Computed values

With HSE06, we obtain for hexagonal CrSi₂ (+0.5% uniaxial strain along [0001]) a calculated lowest direct bandgap of 1.483 eV. Experimentally, unstrained CrSi2 (P6222) has a smallest direct gap of 0.67 eV (optical absorption).
Calculations on Sn₃P₂Se₆ (P-3) with HSE06 yield a calculated lowest direct bandgap of 1.095 eV.
With B3LYP, we obtain for ScTaO₄ (Cmmm) (+1% uniaxial strain along [010]) a calculated lowest direct bandgap of 4.138 eV.
With r2SCAN, we obtain for CdSiP₂ (I-42d) (-2.4% uniaxial strain along [110]) a calculated lowest direct bandgap of 1.688 eV. Measurements on unstrained CdSiP2 (chalcopyrite, I-42d) find a smallest direct gap of 2.75 eV (300 K, electroreflectance).